Calculated properties

LaNi₆Si₄ (lanthanum nickel silicide) (space group P6̄m2), neutral hydrogen at an interstitial site, 33-atom cell, from the pure elements by r2SCAN meta-GGA => defect formation energy 0.6 eV
Hf₃S₇TeZr (space group Pm), neutral interstitial sulfur, 24-atom cell, from the pure elements by r2SCAN meta-GGA (remark: doubtful: it includes the strain energy of another functional's geometry) => defect formation energy 1.1 eV
In3Ga4As7 (space group P1), neutral Ga-on-In antisite (site 1 of 3), 28-atom cell, from the pure elements by r2SCAN meta-GGA => defect formation energy -0.1 eV
BiI₂O₂Y (space group P4mm), neutral iodine monovacancy (next to 1 Bi, 8 I, 4 O and 4 Y), 24-atom cell, from the pure elements by r2SCAN+D3(BJ) => defect formation energy 4.0 eV
intermetallic SrCaAg₂ (space group Pmma), neutral silver monovacancy (next to 2 Ag, 6 Ca and 1 Sr), 32-atom cell, from the pure elements by r2SCAN meta-GGA => defect formation energy 0.8 eV
intermetallic Ag₄Cu₃ (space group R3̄m), neutral silver monovacancy (next to 9 Ag and 3 Cu), 28-atom cell, Ag-rich by DFT-LDA (remark: doubtful: it includes the strain energy of another functional's geometry) => defect formation energy 1.2 eV
intermetallic TiMo₇ (space group P2/m), neutral molybdenum monovacancy (site 1 of 4), 32-atom cell, Mo-rich by PET-OMAD-S (machine-learned potential) => defect formation energy 3.3 eV
Pb₇SnS₈ (lead tin sulfide) (space group P4/mmm), neutral sulfur on the lead site (site 4 of 4), 32-atom cell, from the pure elements by HSE06 hybrid DFT (remark: doubtful: it includes the strain energy of another functional's geometry) => defect formation energy 4.7 eV
Sr₂ZrTaO₆ (strontium zirconium tantalum oxide) (space group P1̄), neutral oxygen monovacancy (site 3 of 3), 30-atom cell, from the pure elements by MS-B86bl (remark: doubtful: it includes the strain energy of another functional's geometry) => defect formation energy 6.2 eV
Ba2InGa7 (space group P-4m2), neutral Ba-on-Ga antisite (site 2 of 5), 30-atom cell, from the pure elements by r2SCAN+SOC (remark: doubtful: it includes the strain energy of another functional's geometry) => defect formation energy 1.6 eV
Al₄In₃P₄Sb₃ (space group R3m), neutral interstitial aluminum, 42-atom cell, from the pure elements by DFT-LDA (remark: doubtful: it includes the strain energy of another functional's geometry) => defect formation energy 0.8 eV
C₂CrO₆Tl (space group R3̄), neutral interstitial chromium, 30-atom cell, from the pure elements by HSE06 hybrid DFT => defect formation energy 1.9 eV
Zr3CoPtNiAl3 (space group P3), neutral Al-on-Zr antisite, 27-atom cell, from the pure elements by DFT (PBEsol) => defect formation energy 1.0 eV
Mg₆VFeO₈ (magnesium vanadium iron oxide) (space group P4/mmm), neutral vanadium on the magnesium site (site 1 of 3), 32-atom cell, from the pure elements by optB86b-vdW (remark: doubtful: it includes the strain energy of another functional's geometry) => defect formation energy 2.5 eV
CN₂NbTi₂ (space group I4/mmm), neutral interstitial carbon, 30-atom cell, from the pure elements by r2SCAN meta-GGA => defect formation energy 4.9 eV
Au₆Ag₂Ge (gold silver germanide) (space group Cmmm), neutral silver on the gold site (next to 2 Ag, 7 Au and 2 Ge), 27-atom cell, from the pure elements by r2SCAN meta-GGA (remark: doubtful: the cells may differ in a second way, such as a distortion that only some of them made, so their differences needn't come from the stated change) => defect formation energy -0.2 eV
Cd₃HgSe₂Te₂ (space group Pm), neutral tellurium monovacancy (next to 3 Cd and 1 Hg), 32-atom cell, from the pure elements by HSE06 hybrid DFT (remark: doubtful: it includes the strain energy of another functional's geometry) => defect formation energy 1.9 eV
intermetallic Ta₃Ru₂Al (space group P4/mmm), neutral tantalum monovacancy (next to 4 Al, 4 Ru and 4 Ta), 24-atom cell, from the pure elements by HSE06 hybrid DFT (remark: doubtful: it includes the strain energy of another functional's geometry) => defect formation energy 2.5 eV
CaBi2O6 (space group P-31m), neutral Bi vacancy, 27-atom cell, from the pure elements by LAK (remark: doubtful: it includes the strain energy of another functional's geometry) => defect formation energy 7.1 eV
α-B₂CaH₈ (space group Fddd), neutral boron monovacancy, 44-atom cell, from the pure elements by HSE06 hybrid DFT (remark: doubtful: it includes the strain energy of another functional's geometry) => defect formation energy 3.2 eV
Ga₆AlN₇ (gallium aluminum nitride) (space group Cm), neutral nitrogen monovacancy (site 1 of 7), 28-atom cell, from the pure elements by MACE-MPA-0 (machine-learned potential) => defect formation energy 3.4 eV
GaAl5N4P2 (space group Cm), neutral P vacancy (site 2 of 2), 24-atom cell, from the pure elements by r2SCAN meta-GGA => defect formation energy 2.8 eV
Tl6SI4 (space group P4/mnc), neutral Tl vacancy (site 1 of 2), 44-atom cell, from the pure elements by r2SCAN+rVV10 => defect formation energy 1.9 eV
CoZnSb (space group F-43m), neutral Co vacancy, 24-atom cell, from the pure elements by MS-PBEl (remark: doubtful: it includes the strain energy of another functional's geometry) => defect formation energy 0.1 eV
Ba₂Ag₄SnGe₃ (barium silver tin germanide) (space group P4̄m2), neutral silver monovacancy (site 2 of 3), 40-atom cell, from the pure elements by HSE06 hybrid DFT (remark: doubtful: it includes the strain energy of another functional's geometry) => defect formation energy 1.3 eV
Mo₁₀PSi₅ (space group C2), neutral silicon monovacancy (next to 10 Mo), 32-atom cell, from the pure elements by r2SCAN meta-GGA => defect formation energy 2.9 eV
intermetallic HfPd₅Zn (space group P4/mmm), neutral palladium monovacancy (12-fold site), 28-atom cell, from the pure elements by BEEF-vdW (remark: doubtful: it includes the strain energy of another functional's geometry) => defect formation energy 1.5 eV
Ga₂InP₂Sb (space group Cm), neutral phosphorus on the indium site, 36-atom cell, from the pure elements by r2SCAN+D3(BJ)-ATM (remark: doubtful) => defect formation energy 2.6 eV
Ge₃HfN₈Si₂ (space group R3m), neutral germanium monovacancy, 28-atom cell, from the pure elements by PET-OMat-S (machine-learned potential) => defect formation energy 3.5 eV
Ga₇P₃Sb₄ (space group Cm), neutral phosphorus monovacancy (site 3 of 3), 42-atom cell, from the pure elements by SG4 (remark: doubtful: it includes the strain energy of another functional's geometry) => defect formation energy 1.8 eV
Ba₂BiNbO₆ (barium bismuth niobium oxide) (space group I4/m), neutral niobium monovacancy, 40-atom cell, from the pure elements by TM (remark: doubtful: it includes the strain energy of another functional's geometry) => defect formation energy 10.4 eV
intermetallic Ti₇Al₆ (space group R3̄m), neutral titanium monovacancy (16-fold site), 52-atom cell, Ti-rich by r2SCAN meta-GGA => defect formation energy 2.8 eV